Q: What does r2SCAN+rVV10 give for the (100) surface of Ta4Cr (space group I4/m) (10.8 Å film)?
A: The electronic density of states near the Fermi level (within about 0.2 eV) is 1.052 states/eV per atom.